Sr2ScAlS5 (Cmc21, no. 36); r2SCAN; hole effective mass along the b axis: 0.84 mₑ; a-axis hole effective mass: 2.8 mₑ; hole eff. mass (c direction): 3.2 mₑ
Ag7PaSe6 (R3); r2SCAN; band center ε_4p − E_VBM of occupied Se states: -2.45 eV
Mg4Ag5Zn (P4/mmm, no. 123); r2SCAN; minimum Ag–Zn interatomic distance: 2.74 angstrom; minimum Mg–Ag interatomic distance: 2.85 angstrom
Ca2MgRh2 (P4/mbm, no. 127); r2SCAN; absorption cross section per unit volume of a small sphere in water from 400 to 700 nm: 16 μm²/μm³; absorption cross section per unit volume of a small sphere in water from 700 to 1350 nm: 5.1 μm²/μm³
ludwigite Ni2MnO2(BO3); r2SCAN+U; density of states effective mass for electrons: 5.7 mₑ; electron effective density of states (Nc) at room temperature: 3.4e+20 cm⁻³; spacing of the two lowest conduction bands in the spin channel of the CBM: 0.00 eV; mh: 6.2 mₑ; density of states effective mass of holes: 10 mₑ; effective density of states for holes at room temperature: 8.4e+20 cm⁻³
Li3Mn3TiO8 (P-1, no. 2); r2SCAN+U; average Bader volume of Li: 3.1 Å^3; average Bader volume of Mn: 8.1 Å^3; average Bader volume of Ti: 6.5 Å^3; average Bader volume of O: 13.6 Å^3
Cs2MnPdBr6 (Fm-3m, no. 225); HSE06; magnitude of the largest Mn magnetic moment within atomic spheres: 4.41 μ_B; magnitude of the largest Pd magnetic moment within atomic spheres: 1.14 μ_B
K2ThI2Br4 (I4/mmm); r2SCAN+rVV10; minimum Th–Br interatomic distance: 2.80 angstrom; minimum Th–I interatomic distance: 3.09 angstrom; minimum K–I interatomic distance: 3.85 angstrom
KTl2AcBr6 (P21/c); r2SCAN+rVV10; average Bader charge of K: 0.84 e; average Bader charge of Tl: 0.70 e; average Bader charge of Ac: 2.16 e; average Bader charge of Br: -0.73 e
Ca2ZnIn3 (Pmm2); r2SCAN; unscreened Drude plasma energy: 5.36 eV; lowest principal unscreened plasma frequency: 4.03 eV; lowest plasmon energy ħω_pl: 11.47 eV; plasmonic FOM (−Re ε/Im ε) at 633 nm: 0.50; solar-weighted absorptance of an optically thick sample: 35 %; daylight transmittance of a 10 nm film: 26 %
KSr(BH4)3 (Pna21, no. 33); r2SCAN; shear modulus of elasticity: 8.0 GPa; Young modulus: 20.3 GPa; Poisson's coefficient ν: 0.26; mass density: 1.54 g/cm3; bulk modulus: 14.3 GPa; universal anisotropy: 0.20
CuInV4S8 (I-4m2, no. 119); r2SCAN; average Bader volume of Cu: 13.8 Å^3; average Bader volume of In: 18.1 Å^3; average Bader volume of V: 9.8 Å^3; average Bader volume of S: 23.3 Å^3
RbIF2 (R-3m, no. 166); r2SCAN; distance to the convex hull: 25 meV/atom; energy of cohesion: 2.93 eV atom⁻¹; mass density: 3.61 g/cm3; formation energy E_f calculated with spin–orbit coupling (SOC): -1.989 eV atom⁻¹
La4RhO7 (C2/m); r2SCAN; magnetic moment per atom: 0.08 μB per atom
Sr2Ca3 (Fdd2, no. 43); r2SCAN; formation energy per atom: 0.04 eV atom⁻¹
LaZn4Ga3 (P4/mmm, no. 123); r2SCAN; average Bader charge of La: 1.46 e; average Bader charge of Zn: -0.02 e; average Bader charge of Ga: -0.47 e
Sc2NTe (R-3m, no. 166); r2SCAN; Te 5p electron count per atom (filled states): 4.5; occupied Te 5p band center relative to the Fermi level: -3.82 eV
CdZrF6 (Fm-3m); r2SCAN; volume: 18.9 A^3/atom
Cs2Mn2Cl7 (Cmmm); r2SCAN+U+rVV10; formation energy per atom: -1.72 eV atom⁻¹
Cr4SnS8 (F-43m, no. 216); r2SCAN; Pugh's ratio B/G: 1.83; longitudinal elastic wave velocity (vl): 5.25 km/s; transverse speed of sound: 2.95 km/s; mean sound speed: 3.28 km/s; T_Debye: 362 K; lower limit of lattice thermal conductivity: 0.85 W/(m·K)
Ca8Fe5W3O24 (P-1, no. 2); r2SCAN+U; formation energy per atom: -2.62 eV atom⁻¹
C6H4BrCu2N5 (Cc); r2SCAN+rVV10; electric field gradient Vzz at Br: -8.69 ×10²¹ V/m²; asymmetry parameter of the electric field gradient at Br: 0.60; absolute value of the nuclear quadrupole coupling constant of bromine: 64.9 MHz; Br NQR frequency ν_NQR (highest line): 34.3 MHz
Pt3Cu2 (R-3m, no. 166); r2SCAN; unscreened Drude plasma energy: 7.23 eV; lowest principal unscreened plasma frequency: 5.51 eV; plasmonic FOM (−Re ε/Im ε) at 633 nm: 0.83; solar-weighted absorptance of an optically thick sample: 26 %; daylight transmittance of a 10 nm film: 24 %; width of the photon-energy range with hyperbolic dispersion: 0.00 eV
CaGa2TeO6 (C2/c, no. 15); r2SCAN+SOC; r2SCAN band gap with spin-orbit coupling: 3.46 eV
Mg2ZrCu9 (R-3m); r2SCAN; electric field gradient Vzz at Mg: -0.03 ×10²¹ V/m²; electric field gradient Vzz at Zr: 7.02 ×10²¹ V/m²; asymmetry parameter of the electric field gradient at Zr: 0.00; absolute value of the nuclear quadrupole coupling constant of zirconium: 29.9 MHz; Zr NQR frequency ν_NQR (highest line): 8.96 MHz
Ba2PdGa2 (C2/m); r2SCAN; Ba 5d partial density of states at the Fermi level per eV per Ba atom: 0.60; Pd 4d partial density of states at the Fermi level per eV per Pd atom: 0.22; Ga 4s partial density of states at the Fermi level per eV per Ga atom: 0.038; Ga 4p partial density of states at the Fermi level per eV per Ga atom: 0.85
Sr2Au6ZnGe (C2/m, no. 12); r2SCAN; lightness (L*): 83; CIELAB a*: 3; b*: 1; C*: 3
TiNbCuAu (P4mm, no. 99); r2SCAN; formation energy per atom: -0.18 eV atom⁻¹
KLa4Te5 (Immm, no. 71); r2SCAN+rVV10; K 3p electron count per atom (filled states): 6.0; occupied K 3p band center relative to the Fermi level: -14.96 eV; La 5d electron count per atom (filled states): 2.1; La 4f electron count per atom (filled states): 0.2; occupied La 4f band center relative to the Fermi level: -2.20 eV; Te 5s electron count per atom (filled states): 1.6
Rb3Ce2ZrS6 (C2/m, no. 12); HSE06; computed smallest direct gap: 0.70 eV
Mg5Sn6 (Immm, no. 71); r2SCAN; absorption cross section per unit volume of a small sphere in water from 400 to 700 nm: 17 μm²/μm³; absorption cross section per unit volume of a small sphere in water from 700 to 1350 nm: 0.60 μm²/μm³
Mn2FeRuN4 (P1, no. 1); r2SCAN; Drude plasma energy ħΩ_p: 1.84 eV; square root of the mean-square Fermi velocity: 1.75 ×10⁵ m/s; electrical resistivity times electron MFP: 27.6 ×10⁻¹⁶ Ω m²; lowest free-carrier plasma energy: 1.47 eV; largest principal plasma frequency: 2.07 eV; figure of merit ρλ along the optimal transport axis: 23.1 ×10⁻¹⁶ Ω m²